Crystal	Method	net change in energy since the start [eV]
Si: silicon with 3 C and 2 N added, structure 7a8fad	PBEsol	-3.77
SiO2: α-quartz with 1 C and 2 H added, in charge state +2, structure ff2d3c	PBEsol	0.76
In2O3: In2O3 with 1 F and 2 H added, structure 25fe9a	DFT-r2SCAN	-0.51
HfO2: polar orthorhombic HfO2 with 1 C and 1 La added, and 1 Hf and 2 O removed, in charge state +1, structure 9945d5	PBEsol	-0.31